First-principles data

compound; space group; system; experimental value; theory; remark; calculated VBM–CBM gap [eV]
PbSnSTe; Cm; (010) surface, 4.3 Å film; -; HISS; -; 1.99
Ba2Mn3As2O2; I4/mmm; -; -; TM; not the ground state; 0.00
aluminum tetraoxycarbide (Al₄CO₄); Cmc2₁, no. 36; (110) facet, film thickness 9.6 Å; -; PBEsol; doubtful: the gap is so narrow that the bands may be crossed or inverted; 0.11
NiCoRu (100) surface; C2/m, no. 12; film thickness 5.2 Å; -; PBEsol+DMFT; -; 0.00
LaTaO4; I41/a; (101) surface, 9.7 Å film; -; HSE06; -; 5.34
Y₄SnC₂Bi; P6̄m2, no. 187; -; -; HSE06; -; 0.00
CaPbO3; Pnma; (001) surface, 5.7 Å film; -; HISS; -; 2.80
V₂TiBaO₈ (110) surface; C2/m, no. 12; film thickness 4.7 Å; -; PBEsol; -; 2.62
RbCsO (112̄0) surface; R3m, no. 160; film thickness 10.3 Å; -; HSE06; -; 1.51
In₂Au₆Pd (010) surface; C2/m, no. 12; film thickness 4.1 Å; -; r2SCAN; -; 0.00
ReSeTe; P1̄, no. 2; -; -; GLLB-SC; -; 1.04
BiIrTh; -; thin (110)-oriented layer, about 7 Å thick, with lanthanum in place of the outermost thorium; -; HSE06; -; 0.00
GaAu₂Mg₃Ca₂; Cm, no. 8; -; -; SOGGA; -; 0.00
LaSc2Al2; P4/mbm; -; -; HISS+SOC; -; 0.00
HfTaSi2C4; P3m1; -; -; r2SCAN+SOC; -; 0.00
RhRuZrMg (110) surface; F4̄3m, no. 216; film thickness 4.5 Å; -; HSE06; -; 0.00
IrFe₂Zr₃ (110) surface; P4/mmm, no. 123; film thickness 6.8 Å; -; r2SCAN; -; 0.00
NiRuLaAs₂ (100) surface; P4/nmm, no. 129; film thickness 6.4 Å; -; HSE06; -; 0.00
NiCu3; Pmmn; (001) surface, 8.6 Å film; bulk Cu0.75Ni0.25 (alloy, Fm-3m): band gap = 0 eV (metallic, no gap); HSE12s; -; 0.00
Cs2AgCuO4; Amm2; (010) surface, 13.0 Å film; -; HISS; -; 3.32
Pb₆S₅; C2/m, no. 12; -; -; HSE03; -; 0.00
CaZrP2; R3m; (11-20) surface, 3.8 Å film; -; HSE06; -; 1.31
Ta₃VTi₂Ge₃; Amm2, no. 38; -; -; PBEsol; -; 0.00
La4Au2Ag3; P-3m1; (11-20) surface, 10.2 Å film; -; HSE06; -; 0.00
V₅SeS₃; Cm, no. 8; -; -; HSE06; -; 0.00
MgCd4O5; I4/mmm; (110) surface, 9.3 Å film; -; HISS; -; 2.05
wolframite-type gallium niobate (001) surface; -; film thickness 9.9 Å; -; HISS+SOC; -; 5.03
Zn₃Be₂SSe₄; Imm2, no. 44; -; -; HSE06; -; 3.37
AlVO₃ (100) surface; P2₁/m, no. 11; film thickness 4.9 Å; -; PBEsol; not the ground state; 0.00
Al2Te5; C2/m; sheet, 1 layer; -; HISS+SOC; -; 1.96
Au₄Ba₃; Immm, no. 71; -; -; vdW-DF3-opt1; -; 0.00
Ru4FeIr4; I4/mmm; (101) surface, 10.2 Å film; -; PBEsol; -; 0.00